First-principles data

Task: estimate the r²SCAN result for substitutional Ag on Ti sites at the (113) twin boundary of C54-TiSi2 (substituting for Ti 1.2 Å from the boundary plane, one solute atom per 0.72 nm², with a the shortest axis and c the longest) (remark: not checked against measurements).
Answer: segregation energy from substitutional solution in the TiSi2 bulk (negative when the solute is bound) -1.60 eV

Q: What does r²SCAN give for substitutional As_Si at the coincidence-site interface of C54-structure TiSi2(001) with TiN(111) terminated by N (substituting on the most compressed Si site, one solute atom per 1.38 nm², matched at 7:19 surface cells, rotated by 4.2°, TiN strained by -3.1% and -3.6%, with a the shortest axis and c the longest) (remark: not checked against measurements; an idealized interface, with no sites tried inside the TiN)?
A: The segregation energy from substitutional solution in the TiSi2 bulk (negative when the solute is bound) is 1.23 eV.